Simulation summary

When K2HgZnAs2 (P-6m2) is calculated with GGA-PBEsol, the Voigt–Reuss–Hill shear modulus is 19.33 GPa, the E_VRH is 48.17 GPa, the elastic stiffness c11 is 92.79 GPa, the elastic stiffness c12 is 40.15 GPa, the elastic stiffness c13 is 9.15 GPa and the elastic stiffness c33 is 32.78 GPa.